{"formula": "W2P3", "sg": "P-6m2", "xc": "r2SCAN meta-GGA", "density of states within about 0.2 eV of the Fermi level [states/eV per atom]": 0.228}